When substitutional Cl on the C site (ClC) in 3C-SiC (charge +1, defect conc. 1E20 cm-3, w/o free-carrier scattering) is calculated with HSE06 (partly with r²SCAN force constants) + T-matrix and Boltzmann transport (remark: the same calculation in r2SCAN missed its lab check on dopants that give free carriers; the defect's scattering is probably a little low; may not be converged in the phonon mesh; from a small supercell, whose images affect the defect strongly), the reduction of the lattice thermal conductivity at 300 K is 55 % and the added thermal resistivity at 300 K is 2.2 m K/kW.
When substitutional Y on the Zn site (YZn) in ZnInGaO4 (R3m, No. 160) (ordered approximant, 1e20 defects/cc, each with charge +1, excl. free-carrier scattering, directional avg.) is calculated with PBEsol (partly with r²SCAN force constants) + T-matrix and Boltzmann transport (remark: the same calculation in r2SCAN missed its lab check on dopants that give free carriers; the defect's scattering is probably a little low; the real, disordered material conducts heat much less well; probably a little high, from the phonon mesh), the reduction of the lattice thermal conductivity at 300 K is 16 % and the added thermal resistivity at 300 K is 8.4 m K/kW.
We ran HSE06 (partly with r²SCAN force constants) + T-matrix and Boltzmann transport on substitutional La on the Ga site (LaGa) in zinc-blende GaAs (charge q = 0, with off-site relaxation of La, n_def = 1×10²⁰ cm⁻³) (remark: the same calculation in r2SCAN missed its lab check; from a small supercell, whose images affect the defect strongly; rough, as an atom is too loosely held to be harmonic) and found that its reduction of the lattice thermal conductivity at 300 K is 63 % and its added thermal resistivity at 300 K is 37 m K/kW.
When a Mg interstitial (Mg_i) in zinc-blende Ge0.5Si0.5 (ordered cell, defect charge +2, defect density 1e20 cm⁻³, scattering by free carriers not included) is calculated with PBEsol (partly with r²SCAN force constants) + T-matrix and Boltzmann transport (remark: the same calculation in r2SCAN missed its lab check on dopants that give free carriers; the real, disordered material conducts heat much less well), the reduction of the lattice thermal conductivity at 300 K is 32 % and the added thermal resistivity at 300 K is 4.3 m K/kW.
We ran PBEsol (partly with r²SCAN force constants) + T-matrix and Boltzmann transport on substitutional Be on the In site (BeIn) in zinc-blende InAs (charge -1, defect conc. 1E20 cm-3, w/o free-carrier scattering) (remark: the same calculation in r2SCAN missed its lab check on dopants that give free carriers; the defect's scattering is probably a little low; the host's gap nearly or wholly closes in this functional) and found that its reduction of the lattice thermal conductivity at 300 K is 30 % and its added thermal resistivity at 300 K is 21 m K/kW.
We ran HSE06 (partly with r²SCAN force constants) + T-matrix and Boltzmann transport on substitutional N on the O site (NO) in periclase (MgO) (charge state +1, 2 unpaired electrons, free-carrier scattering neglected, defect concentration 1 × 10²⁰ cm⁻³) (remark: the same calculation in r2SCAN missed its lab check on dopants that give free carriers; the defect's scattering is probably a little low; leaves out scattering by the defect's spin or reorientation) and found that its reduction of the lattice thermal conductivity at 300 K is 24 % and its added thermal resistivity at 300 K is 5.7 m K/kW.
We ran PBEsol (partly with r²SCAN force constants) + T-matrix and Boltzmann transport on substitutional O on the N site (ON) in wurtzite AlN (P63mc, No. 186) (q = +1, defect density 1×10²⁰ cm⁻³, without phonon-carrier scattering, orientational average) (remark: the same calculation in r2SCAN missed its lab check on dopants that give free carriers; the defect's scattering is probably a little low) and found that its reduction of the lattice thermal conductivity at 300 K is 13 % and its added thermal resistivity at 300 K is 0.48 m K/kW.
We ran r²SCAN + T-matrix and Boltzmann transport on substitutional Mg on the Be site (MgBe) in wurtzite BeO (q = -2, defect density 1×10²⁰ cm⁻³, without phonon-carrier scattering, orientational average) (remark: this method missed its lab check on dopants that give free carriers; the defect's scattering is probably a little low) and found that its reduction of the lattice thermal conductivity at 300 K is 75 % and its added thermal resistivity at 300 K is 8.7 m K/kW.
We ran PBEsol (partly with r²SCAN force constants) + T-matrix and Boltzmann transport on a substitutional W dopant (WC) in C (Fd-3m, No. 227) (neutral charge state, spin moment 2 μB, defect density 1×10²⁰ cm⁻³) (remark: the same calculation in r2SCAN missed its lab check; leaves out scattering by the defect's spin or reorientation; from a small supercell, whose images affect the defect strongly) and found that its reduction of the lattice thermal conductivity at 300 K is 83 % and its added thermal resistivity at 300 K is 2.1 m K/kW.
We ran r²SCAN + T-matrix and Boltzmann transport on substitutional Ta on the Ga site (TaGa) in 3C-GaP (neutral charge state, spin moment 2 μB, defect density 1×10²⁰ cm⁻³) (remark: this method missed its lab check; leaves out scattering by the defect's spin or reorientation) and found that its reduction of the lattice thermal conductivity at 300 K is 65 % and its added thermal resistivity at 300 K is 18 m K/kW.
When a vacant O lattice site in rutile SnO2 (q = +2, defect density 1×10²⁰ cm⁻³, without phonon-carrier scattering, orientational average) is calculated with HSE06 (partly with r²SCAN force constants) + T-matrix and Boltzmann transport (remark: the same calculation in r2SCAN missed its lab check on dopants that give free carriers; the defect's scattering is probably a little low; a lower structure may have been missed; this charge state may not be the stable one), the reduction of the lattice thermal conductivity at 300 K is 27 % and the added thermal resistivity at 300 K is 7.9 m K/kW.
We ran PBEsol (partly with r²SCAN force constants) + T-matrix and Boltzmann transport on interstitial Zn in BN (F-43m) (charge +2, no free-carrier scattering, 1e20 defects/cm³) (remark: the same calculation in r2SCAN missed its lab check on dopants that give free carriers; the defect's scattering is probably a little low; from a small supercell, whose images affect the defect strongly) and found that its reduction of the lattice thermal conductivity at 300 K is 70 % and its added thermal resistivity at 300 K is 2.6 m K/kW.
When Ga on Ge's site in diamond-cubic Ge (Fd-3m) (charge -1, no free-carrier scattering, 1e20 defects/cm³) is calculated with r²SCAN + T-matrix and Boltzmann transport (remark: this method missed its lab check on dopants that give free carriers), the reduction of the lattice thermal conductivity at 300 K is 5.7 % and the added thermal resistivity at 300 K is 0.99 m K/kW.
We ran r²SCAN + T-matrix and Boltzmann transport on substitutional F on the O site (FO) in monoclinic HfO2 (three-coordinate oxygen site, charge state -1, defect density 1 × 10^20 cm^-3, without electron-phonon scattering, orientationally averaged) (remark: this method missed its lab check on dopants that give free carriers; the defect's scattering is probably a little low; the change in the bonds probably reaches beyond the atoms calculated; the host's anharmonic force constants fit less well than usual; sensitive to a small gap between the defect's levels) and found that its reduction of the lattice thermal conductivity at 300 K is 14 % and its added thermal resistivity at 300 K is 13 m K/kW.
When substitutional C on the Ga site (CGa) in cubic GaSb (charge +1, defect conc. 1E20 cm-3, w/o free-carrier scattering) is calculated with PBEsol (partly with r²SCAN force constants) + T-matrix and Boltzmann transport (remark: the same calculation in r2SCAN missed its lab check on dopants that give free carriers; the defect's scattering is probably a little low; the host's gap nearly or wholly closes in this functional; sensitive to a small gap between the defect's levels), the reduction of the lattice thermal conductivity at 300 K is 31 % and the added thermal resistivity at 300 K is 15 m K/kW.
We ran r²SCAN + T-matrix and Boltzmann transport on substitutional Sb on the Al site (SbAl) in α-Al2O3 (R-3c, No. 167) (orientationally averaged, 1×10²⁰ cm⁻³ defects in the -2 charge state, Sb displaced from the lattice site on relaxation, without phonon–carrier scattering) (remark: this method missed its lab check on dopants that give free carriers; the defect's scattering is probably a little low; may not be converged in the phonon mesh; the change in the bonds probably reaches beyond the atoms calculated) and found that its reduction of the lattice thermal conductivity at 300 K is 40 % and its added thermal resistivity at 300 K is 17 m K/kW.
We ran r²SCAN + T-matrix and Boltzmann transport on substitutional K on the In site (KIn) in bixbyite In2O3 (In(S6) site, q = -2, without phonon-carrier scattering, n_def = 1e20 cm⁻³) (remark: this method missed its lab check on dopants that give free carriers; the defect's scattering is probably a little low; rough, as an atom is too loosely held to be harmonic) and found that its reduction of the lattice thermal conductivity at 300 K is 13 % and its added thermal resistivity at 300 K is 11 m K/kW.
We ran HSE06 (partly with r²SCAN force constants) + T-matrix and Boltzmann transport on substitutional Ge on the Al site (GeAl) in zinc-blende AlP (charge +1, defect conc. 1E20 cm-3, w/o free-carrier scattering) (remark: the same calculation in r2SCAN missed its lab check on dopants that give free carriers; the defect's scattering is probably a little low) and found that its reduction of the lattice thermal conductivity at 300 K is 38 % and its added thermal resistivity at 300 K is 5.9 m K/kW.
When an As interstitial (As_i) in beta-Si3N4 (P63/m, No. 176) (defect charge +2, spin moment 1 μB, n_def = 1×10²⁰ cm⁻³, scattering by free carriers excluded, direction-averaged) is calculated with r²SCAN + T-matrix and Boltzmann transport (remark: this method missed its lab check on dopants that give free carriers; the defect's scattering is probably a little low; leaves out scattering by the defect's spin or reorientation; this method makes the pure crystal's conductivity far too high; a defect's relative effect may be much too large; rough, as an atom is too loosely held to be harmonic), the reduction of the lattice thermal conductivity at 300 K is 40 %.
When a substitutional Se dopant (SeSi) in diamond cubic Si (charge +2, defect conc. 1E20 cm-3, w/o free-carrier scattering) is calculated with r²SCAN + T-matrix and Boltzmann transport (remark: this method missed its lab check on dopants that give free carriers), the reduction of the lattice thermal conductivity at 300 K is 47 % and the added thermal resistivity at 300 K is 5.3 m K/kW.
We ran HSE06 (partly with r²SCAN force constants) + T-matrix and Boltzmann transport on substitutional W on the Ga site (WGa) in wurtzite GaN (P63mc, No. 186) (q = +3, defect density 1×10²⁰ cm⁻³, without phonon-carrier scattering, orientational average) (remark: the same calculation in r2SCAN missed its lab check on dopants that give free carriers; the defect's scattering is probably a little low; from a small supercell, whose images affect the defect strongly) and found that its reduction of the lattice thermal conductivity at 300 K is 62 % and its added thermal resistivity at 300 K is 6.9 m K/kW.
We ran r²SCAN + T-matrix and Boltzmann transport on substitutional Zr on the Zn site (ZrZn) in wurtzite ZnO (q = +2, defect density 1×10²⁰ cm⁻³, without phonon-carrier scattering, orientational average) (remark: this method missed its lab check on dopants that give free carriers; the defect's scattering is probably a little low; the change in the bonds probably reaches beyond the atoms calculated) and found that its reduction of the lattice thermal conductivity at 300 K is 39 % and its added thermal resistivity at 300 K is 13 m K/kW.
When substitutional Fe on the In site (FeIn) in zinc-blende InP (F-43m, No. 216) (neutral charge state, spin moment 5 μB, defect density 1×10²⁰ cm⁻³) is calculated with HSE06 (partly with r²SCAN force constants) + T-matrix and Boltzmann transport (remark: the same calculation in r2SCAN missed its lab check; leaves out scattering by the defect's spin or reorientation), the reduction of the lattice thermal conductivity at 300 K is 43 % and the added thermal resistivity at 300 K is 11 m K/kW.
When an Al interstitial (Al_i) in cubic BAs (charge +1, defect conc. 1E20 cm-3, w/o free-carrier scattering) is calculated with r²SCAN + T-matrix and Boltzmann transport (remark: this method missed its lab check on dopants that give free carriers; rough, as its electronic state depends on the k-points), the reduction of the lattice thermal conductivity at 300 K is 91 % and the added thermal resistivity at 300 K is 7.3 m K/kW.